Relaxed structures from a DFT study of the reaction HCOOH* → HCOO* + H* on Ir(111) precovered with 7.8 CO per nm²

They can include metastable forms and reference structures, such as a clean host or a free molecule. Learned potentials proposed many of the starting structures, and made any amorphous part.

A slab (C8Ir96O8), relaxed in rev-vdW-DF2 with the first 64 atoms held:
112
Lattice="10.9144 0 0 -5.4572 9.4522 0 0 0 27.5" pbc="T T F"
Ir 1.364 0.788 6
Ir 4.093 0.788 6
Ir 6.822 0.788 6
Ir 9.55 0.788 6
Ir 0 3.151 6
Ir 2.729 3.151 6
Ir 5.457 3.151 6
Ir 8.186 3.151 6
Ir -1.364 5.514 6
Ir 1.364 5.514 6
Ir 4.093 5.514 6
Ir 6.822 5.514 6
Ir -2.729 7.877 6
Ir 0 7.877 6
Ir 2.729 7.877 6
Ir 5.457 7.877 6
Ir 0 0 8.228
Ir 2.729 0 8.228
Ir 5.457 0 8.228
Ir 8.186 0 8.228
Ir -1.364 2.363 8.228
Ir 1.364 2.363 8.228
Ir 4.093 2.363 8.228
Ir 6.822 2.363 8.228
Ir -2.729 4.726 8.228
Ir 0 4.726 8.228
Ir 2.729 4.726 8.228
Ir 5.457 4.726 8.228
Ir -4.093 7.089 8.228
Ir -1.364 7.089 8.228
Ir 1.364 7.089 8.228
Ir 4.093 7.089 8.228
Ir 0 1.575 10.456
Ir 2.729 1.575 10.456
Ir 5.457 1.575 10.456
Ir 8.186 1.575 10.456
Ir -1.364 3.938 10.456
Ir 1.364 3.938 10.456
Ir 4.093 3.938 10.456
Ir 6.822 3.938 10.456
Ir -2.729 6.301 10.456
Ir 0 6.301 10.456
Ir 2.729 6.301 10.456
Ir 5.457 6.301 10.456
Ir -4.093 8.665 10.456
Ir -1.364 8.665 10.456
Ir 1.364 8.665 10.456
Ir 4.093 8.665 10.456
Ir 1.364 0.788 12.684
Ir 4.093 0.788 12.684
Ir 6.822 0.788 12.684
Ir 9.55 0.788 12.684
Ir 0 3.151 12.684
Ir 2.729 3.151 12.684
Ir 5.457 3.151 12.684
Ir 8.186 3.151 12.684
Ir -1.364 5.514 12.684
Ir 1.364 5.514 12.684
Ir 4.093 5.514 12.684
Ir 6.822 5.514 12.684
Ir -2.729 7.877 12.684
Ir 0 7.877 12.684
Ir 2.729 7.877 12.684
Ir 5.457 7.877 12.684
Ir 0.019 0.011 14.909
Ir 5.44 0 14.891
Ir 8.201 0.013 14.891
Ir 9.56 2.344 14.914
Ir 4.077 2.367 14.911
Ir 6.816 2.35 14.883
Ir -2.719 4.72 14.883
Ir 0.021 4.709 14.89
Ir 5.443 4.717 14.885
Ir -4.09 7.104 14.883
Ir -1.357 7.106 14.888
Ir 1.376 7.077 14.886
Ir 4.093 7.083 14.888
Ir 1.376 2.356 14.95
Ir 2.735 4.719 14.961
Ir -2.732 9.45 14.956
Ir 5.473 1.562 17.032
Ir -1.39 3.963 17.044
Ir 6.858 3.96 17.043
Ir -2.716 6.263 17.038
Ir -0.007 6.288 17.038
Ir 5.488 6.286 17.028
Ir 1.381 8.667 17.024
Ir 4.093 8.657 17.032
Ir 2.764 1.564 17.245
Ir -0.031 1.565 17.266
Ir 8.143 1.577 17.305
Ir 4.168 3.948 17.291
Ir 1.335 3.969 17.267
Ir 2.744 6.357 17.3
Ir -4.101 8.595 17.293
Ir -1.303 8.614 17.303
C -0.163 1.489 19.108
C 2.872 1.523 19.093
C 7.789 1.583 19.119
C 4.493 4.039 19.11
C 1.185 4.15 19.103
C 2.809 6.717 19.113
C -4.205 8.252 19.108
C -1.009 8.396 19.116
O 2.935 1.49 20.246
O 7.535 1.589 20.247
O 4.704 4.12 20.244
O 1.1 4.276 20.249
O 2.86 6.959 20.243
O -4.256 8.016 20.238
O -0.812 8.244 20.245
O -0.249 1.433 20.259
